DFT results

[r2SCAN+rVV10] Pm-3m Ti3AlN(111) on Cmcm SrSn(010): work of separation (WoS) = 1.48 J m⁻², minimum interfacial distance = 2.95 angstrom, contact potential difference (CPD) = 2.50 eV
[DFT-r2SCAN] Ti4GeN3 [P6_3/mmc], (10-12) facet: work function φ = 3.3 eV
[DFT-r2SCAN] BaSc2Te4 [Pnma]: net magnetization = 0.0 μ_B/atom
[DFT-r2SCAN] Co3Si [Fm-3m]: highest magnetic moment on any atom = 1.81 Bohr magnetons, J_s = 1.18 T, magnitude of the spin polarisation of the Fermi-level density of states = 53 %, magnetic energy difference ΔE = E_other − E_FM (lowest-energy other order) = 133 meV per magnetic atom
[r2SCAN+rVV10] Fm-3m PaN(110) on Pnma LaLuO3(001) (remark: this method failed a lab check: work of separation): work of separation (WoS) = 1.90 J m⁻²
[r2SCAN+rVV10 with HSE06 band edges] CdZnTe2 (100) [P-4m2] [zincblende (110)]/MgSc2S4 (110) [Fd-3m] heterojunction: VBO (film relative to the substrate) = 1.96 eV, CBO (film relative to the substrate) = 0.881 eV
[r2SCAN+rVV10] Cu (110) [Fm-3m]/ScNbO4 (110) [P2/c], lattice match 3 (remark: this method failed a lab check: work of separation): work of separation (WoS) = 1.20 J m⁻²
[r2SCAN+rVV10] C (0001) [P6_3/mmc]/YGa2 (0001) [P6/mmm]: work of separation (WoS) = 1.91 J m⁻², minimum interfacial distance = 2.64 angstrom, contact potential difference (CPD) = 0.341 eV
[r2SCAN+rVV10 with HSE06 band edges] KMnF3 (100) [Pm-3m]/GaAs (100) [F-43m] heterojunction: VBO (film relative to the substrate) = -1.16 eV, CBO (film relative to the substrate) = 2.61 eV
[r2SCAN+rVV10] YSb (100) [Fm-3m]/KNO3 (11-20) [R3m] (remark: this method failed a lab check: work of separation): work of separation (WoS) = 0.538 J m⁻²
[DD-r2SCANH with spin-orbit coupling] La3GaO6 [Cmc2_1]: difference between the lowest direct and fundamental band gaps (E_dir − E_g) in DD-r2SCANH = 0.13 eV
[DFT-r2SCAN] CuTa on amorphous HfO2 (remark: a learned potential made the glass; this method failed a lab check: effective work function on HfO₂): Φ_m,eff = 3.92 eV
[r2SCAN+rVV10 with HSE06 band edges] CdI2/PtO2 van der Waals heterostructure: CBO (top layer relative to the bottom layer) = 1.16 eV
[r2SCAN+rVV10] Fm-3m TiN(100) on P63/mmc WSe2(0001) (remark: this method failed a lab check: work of separation): work of separation (WoS) = 0.702 J m⁻²
[r2SCAN+rVV10] Al (111) [Fm-3m]/CaZnF4 (112) [I4_1/a]: minimum interfacial distance = 1.82 angstrom, interface dipole potential = 0.335 eV
[r2SCAN with HSE06 band edges] Y on ZnS(001) (remark: this method failed a lab check: a barrier's change between two contacts on one III–V crystal; this method failed a lab check: a barrier's change between two nitrides or other such compounds on Si or Ge): electron barrier height = 0.826 eV, hole barrier height = 2.53 eV
[r2SCAN+rVV10 with HSE06 band edges] Cc Ga2Se3(010) on Pm-3m LaAlO3(110): VBO (film relative to the substrate) = 2.38 eV, CBO (film relative to the substrate) = -0.437 eV
[r2SCAN+rVV10 with HSE06 band edges] MoS2 (0001) [P6_3/mmc]/SrMoO4 (101) [I4_1/a] heterojunction: VBO (film relative to the substrate) = 1.09 eV, CBO (film relative to the substrate) = -2.64 eV
[DFT-r2SCAN] Cu3FeS4 [I-42m]: ΔE_f = -0.4 eV per atom
[r2SCAN+rVV10] Sr2Sn (100) [Pnma]/CuGaSe2 (103) [I-42d]: work of separation (WoS) = 1.57 J m⁻², minimum interfacial distance = 2.65 angstrom, interface dipole potential = -2.97 eV
[r2SCAN+rVV10] I41/amd Sn(100) on Fd-3m LiGa(110), fit 3: work of separation (WoS) = 1.15 J m⁻², minimum interfacial distance = 2.77 angstrom, contact potential difference (CPD) = -0.125 eV
[r2SCAN+rVV10] CuTe (001) [Pmmn]/B (10-11) [R-3m]: minimum interfacial distance = 2.26 angstrom, interface dipole potential = -0.495 eV
[r2SCAN+rVV10] P-4m2 AlGaAs2(100) [zincblende (110)] on Fm-3m GeTe(100): work of separation (WoS) = 0.581 J m⁻², minimum interfacial distance = 2.54 angstrom, interface dipole potential = 0.299 eV
[r2SCAN+rVV10 with HSE06 band edges] Hg3S2Cl2 (100) [I2_13]/SrTiO3 (100) [Pm-3m] heterojunction: VBO (film relative to the substrate) = -0.281 eV, CBO (film relative to the substrate) = -0.540 eV